DFT results

Formula	Case	Theory	Remark	Result
Ba/Ta co-doped orthorhombic Pbcn Hf0.5Zr0.5O2 with 3.12% Ba and 6.25% Ta on the cation sites	stress-free, one quasi-random Zr15Hf14Ta2BaO64 cell	HSE06 on r2SCAN+rVV10 geometries	not checked against measurements	computed band gap (counting any defect levels) 5.6 eV
tetragonal (P42/nmc) ZrO2 with Sc on 6.25% of the cation sites and Cl on 3.12% of the anion sites	stress-free, one quasi-random Zr30Sc2O62Cl2 cell	r2SCAN+rVV10	not checked against measurements; the tetragonal cell is distorted, and is tetragonal only on average	computed band gap (counting any defect levels) 4.1 eV
wurtzite ZnO alloyed with Li and Al at 8.33% and 8.33% of the cation sites, respectively	stress-free, one quasi-random Zn40Li4Al4O48 cell, uniform polarization reversal through the layered hexagonal structure	HSE06 on r2SCAN+rVV10 geometries	-	computed band gap (at the transition state) 2.8 eV
Sr- and Nb-codoped o-ZrO2 (Pca2₁), Sr at 3.12% and Nb at 6.25% of the cation sublattice	stress-free, one quasi-random Zr29Nb2SrO64 cell	HSE06	not checked against measurements	computed band gap (counting any defect levels) 4.7 eV
wurtzite GaN with Mg on 16.7% of the cation sites and Si on 16.7% of the cation sites	(0001) film at +2% biaxial strain, one quasi-random Ga32Mg8Si8N48 cell	r²SCAN	the same calculation in HSE06 missed its lab check	computed band gap (counting any defect levels) 2.0 eV
polar o-ZrO2 with 6.25% of the cations replaced by Ce	(111) film at +1% biaxial strain, one quasi-random Zr30Ce2O64 cell, lowest unconstrained path found for polarization reversal in 32 formula units	HSE06 on r2SCAN+rVV10 geometries	-	computed band gap (at the transition state) 4.1 eV
P21/c Hf0.5Zr0.5O2 with 3.12% of the cations replaced by Sr, charge-balanced by O vacancies at 1.56% site concentration	clamped to the polar phase's (001) plane at +3% biaxial strain, in its own lowest orientation, one quasi-random Zr16Hf15SrO63 cell	r²SCAN	not checked against measurements	computed band gap (counting any defect levels) 4.3 eV
an antiparallel bilayer of MgCl2 on PtS2 in AbC AcB stacking	sites lettered from the bottom, anions in capitals, strained to a common lattice	HSE06 on r2SCAN+rVV10 geometries	not checked against measurements	computed band gap 2.6 eV